r²SCAN+rVV10 gives EtSH adsorbed on hydroxylated wurtzite ZnO(0001), with 5.6 bridging OH per nm² (coverage 0.92 per nm², intact) (remark: the slab has an unscreened polarization field; at best metastable, as a reacted form is lower in r2SCAN+rVV10; a bond of the surface opens) a shortest adsorbate–surface S–Zn distance of 2.44 angstrom, a d_min(H···O) for S-H···O hydrogen bonds donated by the adsorbate of 2.21 angstrom, a largest Δd(S-H) on adsorption of 0.019 angstrom and a largest Δd(S-C) on adsorption of 0.012 angstrom.